Computed values

| compound | case | method | remark | result |
|---|---|---|---|---|
| H-terminated Si(100)-(2×1) (one H per dimer atom) | etch step (*Si)2(*SiH)Si• + BCl3(g) → (*Si)2(*SiH)SiCl + BCl2(g) (the dangling bond taking Cl from BCl3), simulation cell of 1.18 nm² | transition-state theory on HSE06-D3(BJ)//r²SCAN+rVV10 with a CCSD(T) cluster correction | this method missed its lab check on barriers; semilocal DFT tends to lower or remove radicals' barriers; the products lie above the transition state | log10 reaction rate (s⁻¹ per free site, from gas, 1 Torr, 25 °C) -11.1; log10 reaction rate (s⁻¹ per free site, from gas, 1 Torr, 250 °C) -5.3; log10 reaction rate (s⁻¹ per free site, from gas, 1 Torr, 600 °C) -2.0; log base 10 of the per-second reaction rate constant of the adsorbed species at 25 °C -6.4; log base 10 of the per-second reaction rate constant of the adsorbed species at 250 °C 2.1; log base 10 of the per-second reaction rate constant of the adsorbed species at 600 °C 6.6 |
| hydroxylated (101) face of α-cristobalite (SiO2) bearing 4.9 Q³ silanols per nm² | etch step (*O)SiCl3 + Cl2(g) → *OCl + SiCl4(g) (Cl2 breaking the last Si-O back bond; once the site has reacted with 2 HCl), simulation cell of 1.63 nm² | transition-state theory on rev-vdW-DF2//r²SCAN+rVV10 | r2SCAN+rVV10 missed its lab check on barriers; a lower path may exist | log10 reaction rate (s⁻¹ per free site, from gas, 1 Torr, 25 °C) -36.0; log10 reaction rate (s⁻¹ per free site, from gas, 1 Torr, 250 °C) -19.8; log10 reaction rate (s⁻¹ per free site, from gas, 1 Torr, 600 °C) -11.0; log base 10 of the per-second reaction rate constant of the adsorbed species at 25 °C -30.6; log base 10 of the per-second reaction rate constant of the adsorbed species at 250 °C -12.7; log base 10 of the per-second reaction rate constant of the adsorbed species at 600 °C -3.2 |
| hydroxylated m-ZrO2(001) slab carrying 7.5 bridging OH groups per square nanometre | reaction O-Ti(NMe2)3* + H2O → O-Ti(NMe2)2(OH)* + HNMe2 (co-reactant's ligand exchange; following O-H* + Ti(NMe2)4 → O-Ti(NMe2)3* + HNMe2; the grafted Ti is bonded to two O and one OH of the surface), in-plane supercell area of 1.07 nm² | transition-state theory on rev-vdW-DF2//r²SCAN+rVV10 | r2SCAN+rVV10 missed its lab check on barriers; a higher saddle may lie on the way; a lower path may exist; the barrier may be largely the molecule's release from another site | log10 reaction rate (s⁻¹ per free site, from the gas, 1 Torr, 100 °C) -9.3; log10 reaction rate (s⁻¹ per free site, from the gas, 1 Torr, 200 °C) -6.9; log10 reaction rate (s⁻¹ per free site, from the gas, 1 Torr, 300 °C) -5.3; log10 reaction rate (s⁻¹ per free site, from the gas, 1 Torr, 400 °C) -4.1; base-10 log of the elementary-step rate constant, in s⁻¹, from the adsorbed initial state at 100 °C -8.0; base-10 log of the elementary-step rate constant, in s⁻¹, from the adsorbed initial state at 200 °C -3.6 |
| rutile SnO2(110), hydroxylated with 4.7 terminal OH/nm² and 4.7 bridging OH/nm² | reaction O-SnCl3* + H2O → O-SnCl2(OH)* + HCl (co-reactant's ligand exchange; following O-H* + SnCl4 → O-SnCl3* + HCl; the grafted Sn is bonded to one O and one OH of the surface), A = 1.29 nm² per surface cell | transition-state theory on rev-vdW-DF2//r²SCAN+rVV10 | r2SCAN+rVV10 missed its lab check on barriers; sensitive to the slab's thickness; the products lie above the transition state | base-10 logarithm of the per-site rate (s⁻¹, per free site) of barrier crossing from the gas at 1 Torr and 100 °C -2.9; base-10 logarithm of the per-site rate (s⁻¹, per free site) of barrier crossing from the gas at 1 Torr and 200 °C -1.9; base-10 logarithm of the per-site rate (s⁻¹, per free site) of barrier crossing from the gas at 1 Torr and 300 °C -1.3; base-10 logarithm of the per-site rate (s⁻¹, per free site) of barrier crossing from the gas at 1 Torr and 400 °C -0.8; log10[k(100 °C)/s⁻¹], starting from the adsorbed state 1.1; log10[k(200 °C)/s⁻¹], starting from the adsorbed state 3.6 |
| clean (110) face of InSb | reaction CBr4(g) → CBr3* + Br* (dissociative adsorption; CBr3 goes to the Sb atom and Br to the In atom) at two bonded surface atoms (bare In and bare Sb), A = 1.80 nm² per surface cell | transition-state theory on HSE06-D3(BJ)//r²SCAN+rVV10 | r2SCAN+rVV10 missed its lab check on barriers; its electronic state is in doubt | base-10 logarithm of the per-site rate (s⁻¹, per free site) of barrier crossing from the gas at 1 Torr and 300 °C 2.9; base-10 logarithm of the per-site rate (s⁻¹, per free site) of barrier crossing from the gas at 1 Torr and 400 °C 2.9; base-10 logarithm of the per-site rate (s⁻¹, per free site) of barrier crossing from the gas at 1 Torr and 500 °C 2.8 |
| fluorinated wurtzite ZnO(10-10), with 11.9 F per nm² | ligand transfer F* + CH3COCl → Cl* + CH3COF, which hands Cl to a top Zn atom (originally bonded to 4 F and 1 O), 1.34 nm² cell | transition-state theory on ωB97M-V//r²SCAN+rVV10 | r2SCAN+rVV10 missed its lab check on barriers; a higher saddle may lie on the way; the barrier may be largely the molecule's release from another site; the surface is metastable, as it has a lower form | log10 of the rate per empty site in s⁻¹ for gas-phase reactant at 1 Torr crossing the barrier at 350 °C 4.7 |
| clean InP(110) | reaction As(CH3)3(g) → As(CH3)2* + CH3* (dissociative adsorption; As(CH3)2 goes to the P atom and CH3 to the In atom) at two bonded surface atoms (bare In and bare P), 1.47 nm² cell | transition-state theory on rev-vdW-DF2//r²SCAN+rVV10 | r2SCAN+rVV10 missed its lab check on barriers; a higher saddle may lie on the way; a lower path may exist | log10 reaction rate (s⁻¹ per free site, from the gas, 1 Torr, 400 °C) -9.0; log10 reaction rate (s⁻¹ per free site, from the gas, 1 Torr, 550 °C) -7.0; log10 reaction rate (s⁻¹ per free site, from the gas, 1 Torr, 700 °C) -5.6; base-10 log of the elementary-step rate constant, in s⁻¹, from the adsorbed initial state at 400 °C -4.2; base-10 log of the elementary-step rate constant, in s⁻¹, from the adsorbed initial state at 550 °C -1.0; base-10 log of the elementary-step rate constant, in s⁻¹, from the adsorbed initial state at 700 °C 1.2 |
| clean InAs(001)-β2(2×4) | reaction Zn(CH3)2(g) → ZnCH3* + CH3* (dissociative adsorption; ZnCH3 goes to the As atom and CH3 to the In atom) at a threefold atom at the trench's edge and the dimer atom that it bears (bare In and bare As), 2.96 nm² cell | transition-state theory on RPBE//r²SCAN+rVV10 | r2SCAN+rVV10 missed its lab check on barriers | base-10 logarithm of the per-site rate (s⁻¹, per free site) of barrier crossing from the gas at 1 Torr and 400 °C -2.1; base-10 logarithm of the per-site rate (s⁻¹, per free site) of barrier crossing from the gas at 1 Torr and 550 °C -1.3; base-10 logarithm of the per-site rate (s⁻¹, per free site) of barrier crossing from the gas at 1 Torr and 700 °C -0.8 |